First-principles data

vdW-DF3-opt2 run on TiMoS2Se2 (space group P-6m2) finished: density of electronic states g(E) within roughly 0.2 eV on either side of the Fermi level = 0.452 states/eV per atom
r2SCAN+SOC run on NiSi2 (space group P4/mmm) finished: density of electronic states g(E) within roughly 0.2 eV on either side of the Fermi level = 0.348 states/eV per atom
LDA run on BaZrP2 (space group R-3m) finished: density of electronic states g(E) within roughly 0.2 eV on either side of the Fermi level = 0.203 states/eV per atom, mean Fermi speed = 5.488 10⁵ m/s
r2SCAN+rVV10 run on Cu2Si (space group R-3m) finished: density of electronic states g(E) within roughly 0.2 eV on either side of the Fermi level = 0.248 states/eV per atom
LDA run on BaTiP2 (space group R-3m) finished: density of electronic states g(E) within roughly 0.2 eV on either side of the Fermi level = 0.292 states/eV per atom, mean Fermi speed = 5.024 10⁵ m/s
MS-PBEl run on WNi4 (space group I4/m), -1.2% uniaxial strain along [110] finished: density of electronic states g(E) within roughly 0.2 eV on either side of the Fermi level = 0.927 states/eV per atom
HSE06 run on Ga2AlNSb2 (space group P3m1) finished: density of electronic states g(E) within roughly 0.2 eV on either side of the Fermi level = 0.114 states/eV per atom
optB88-vdW run on Ta5Cu (space group Cmmm) finished: density of electronic states g(E) within roughly 0.2 eV on either side of the Fermi level = 0.773 states/eV per atom
vdW-DF3-opt1 run on Sc2HfO (space group P63/mmc) finished: density of electronic states g(E) within roughly 0.2 eV on either side of the Fermi level = 0.783 states/eV per atom
r2SCAN run on Ti2RuMoN4 (space group P-6m2), on the lattice of Ti2NbMoN4 finished: density of electronic states g(E) within roughly 0.2 eV on either side of the Fermi level = 0.569 states/eV per atom
mBEEF run on Ta2PtAl3 (space group R-3m), on the lattice of Ta2CoAl3 finished: density of electronic states g(E) within roughly 0.2 eV on either side of the Fermi level = 0.386 states/eV per atom
WC run on ordered HfGa0.5Al0.5 (space group Fm-3m) finished: density of electronic states g(E) within roughly 0.2 eV on either side of the Fermi level = 1.067 states/eV per atom, mean Fermi speed = 4.350 10⁵ m/s
PBEsol run on MgAu2Al (space group Fm-3m) finished: density of electronic states g(E) within roughly 0.2 eV on either side of the Fermi level = 0.266 states/eV per atom, mean Fermi speed = 12.93 10⁵ m/s, direction-averaged ωp = 8.425 eV, ρ × λ (directional average) = 9.105 10⁻¹⁶ Ω m²
r2SCAN run on RhNi (space group P4/mmm) finished: density of electronic states g(E) within roughly 0.2 eV on either side of the Fermi level = 1.416 states/eV per atom, mean Fermi speed = 3.530 10⁵ m/s
PBEsol run on InGaB2P3Sb (space group Cm) finished: density of electronic states g(E) within roughly 0.2 eV on either side of the Fermi level = 0.193 states/eV per atom
WC run on RbSnTe2F (space group P2_1/m), on the lattice of RbSnSe2F finished: density of electronic states g(E) within roughly 0.2 eV on either side of the Fermi level = 0.247 states/eV per atom
HSE06 run on B2 CoFe (space group Pm-3m), +2.4% biaxial strain in the (110) plane finished: density of electronic states g(E) within roughly 0.2 eV on either side of the Fermi level = 0.121 states/eV per atom, spin polarisation near the Fermi level = 86.90 %, largest atomic spin magnetic moment = 3.360 μB, ΔE vs. the undeformed cell = 15.03 meV/atom, ⟨σ∥⟩ (tension positive) = 8.338 GPa [expt.: unstrained Fe0.5Co0.5 (B2, Pm-3m): ordered moment = 3 μB (for Fe, ordered alloy, approximate value, polarised neutron diffraction)]
PBEsol run on Cu2IrMg (space group P4/mmm) finished: density of electronic states g(E) within roughly 0.2 eV on either side of the Fermi level = 0.537 states/eV per atom, mean Fermi speed = 5.013 10⁵ m/s, isotropic shear modulus μ (Hill approximation) = 65.11 GPa, VRH-averaged elastic modulus E = 172.5 GPa, C11 = 214.9 GPa, C12 = 122.8 GPa
r2SCAN run on NiAs-type BeTe finished: density of electronic states g(E) within roughly 0.2 eV on either side of the Fermi level = 0.142 states/eV per atom, energy relative to zinc blende = 569.5 meV/atom
SCAN run on GaAl2As3 (space group Immm) finished: density of electronic states g(E) within roughly 0.2 eV on either side of the Fermi level = 0.455 states/eV per atom
r2SCAN+SOC run on GeSb2Se2Te2 (space group R-3m), +2% biaxial strain in the (10-10) plane finished: density of electronic states g(E) within roughly 0.2 eV on either side of the Fermi level = 0.139 states/eV per atom, ΔE vs. the undeformed cell = 5.591 meV/atom, ⟨σ∥⟩ (tension positive) = 1.546 GPa
PBEsol run on SrCaPt2Ga (space group Imm2), -1% biaxial strain in the (010) plane finished: density of electronic states g(E) within roughly 0.2 eV on either side of the Fermi level = 0.397 states/eV per atom, ΔE vs. the undeformed cell = 2.067 meV/atom, ⟨σ∥⟩ (tension positive) = -1.503 GPa
WC run on Pt2CuGa2 (space group P-3m1) finished: density of electronic states g(E) within roughly 0.2 eV on either side of the Fermi level = 0.375 states/eV per atom
HSE06 run on HfRuIrSi2 (space group I-4m2) finished: density of electronic states g(E) within roughly 0.2 eV on either side of the Fermi level = 0.311 states/eV per atom, isotropic shear modulus μ (Hill approximation) = 110.6 GPa, VRH-averaged elastic modulus E = 285.3 GPa, C11 = 367.3 GPa, C12 = 164.8 GPa, C13 = 142.5 GPa